DFT results

Compound  Space group  Method  Plasma frequency [eV]  Rms Fermi velocity [×10⁵ m/s]  Resistivity times mean free path [×10⁻¹⁶ Ω m²]  Lowest plasma frequency [eV]  Highest plasma frequency [eV]  Resistivity times mean free path along best axis [×10⁻¹⁶ Ω m²]
Co3Ni7  Amm2  r²SCAN  6.38  4.44  7.69  6.27  6.54  6.72